amorphous Si3N4 film surface with NH2 and NH site densities of 4.3 and 4.3 nm⁻², respectively, (dimethylamino)dimethyl(3,3,3-trifluoropropyl)silane adsorbed, 1.16 nm² cell by HSE06-D3(BJ)//r2SCAN+rVV10 (remark: not checked against measurements; one patch of a glass that a learned potential made; the slab has a lower form) -> adsorption energy of the intact molecule, negative when bound -0.90 eV